{"compound": "substitutional Cl on the O site in amorphous Ga-Zn-O (Ga:Zn = 5:1)", "method": "r²SCAN", "remark": "a learned potential made the glass; not checked against measurements", "site-to-site variation (standard deviation) of the +1/-1 defect level [eV]": 0.34}
{"compound": "interstitial H in non-crystalline In-Si oxide of metal ratio In:Si = 5:1", "method": "DD-PBE0", "remark": "a learned potential made the glass; not checked against measurements; some of its traps are shallow in r2SCAN, and may ionise in a larger cell", "site-to-site variation (standard deviation) of the +1/-1 defect level [eV]": 0.18, "σ of ε(+1/-1) over sites, after any downhill hop at each charge [eV]": 0.19}
{"compound": "interstitial H in amorphous In-Nb oxide (In:Nb = 5:1)", "method": "HISS", "remark": "a learned potential made the glass; not checked against measurements; single trapped electrons weren't searched, and may be lower in hybrids; some of its traps are shallow in r2SCAN, and may ionise in a larger cell", "site-to-site variation (standard deviation) of the +1/-1 defect level [eV]": 0.27, "σ of ε(+1/-1) over sites, after any downhill hop at each charge [eV]": 0.25}